Simulation summary

QSGW run on KBeP (space group P-6m2) finished: calculated band gap = 2.49 eV
r2SCAN meta-GGA run on YLi₄Ag (space group F-43m) finished: calculated band gap = 0.00 eV